crystal	case	functional	remark	result
GaN(0001) with 0.75 ML F (three per four top-layer Ga atoms)	recoil ejection of F from the surface, T = 0 K, cell area A = 1.05 nm², E_recoil = 6.17 eV, outward and ⊥ surface, F bound to 2 substrate Ga atoms, height −0.50 Å relative to the topmost atom, single trajectory	r2SCAN molecular dynamics	-	F rise (t = 6.99 fs) 0.54 angstrom; F rise (t = 14.96 fs) 1.07 angstrom; F rise (t = 22.93 fs) 1.51 angstrom; F rise (t = 34.74 fs) 2.04 angstrom; F rise (t = 49.34 fs) 2.57 angstrom
initially bare amorphous InGaZnO4, with O replaced by 2 F at 0.9 per nm²	recoil ejection of F from the surface, kick along the outward normal to the F atom, which has 1 F-In and 1 F-Ga bonds to the surface and is outermost, 1.16 nm² cell at 0 K, one trajectory after a recoil of 6.613 eV	r2SCAN molecular dynamics	a learned potential made the glass	F rise (t = 6.74 fs) 0.54 angstrom; F rise (t = 14.35 fs) 1.07 angstrom; F rise (t = 21.78 fs) 1.51 angstrom; F rise (t = 32.32 fs) 2.04 angstrom; F rise (t = 44.68 fs) 2.56 angstrom; F rise (t = 58.57 fs) 3.07 angstrom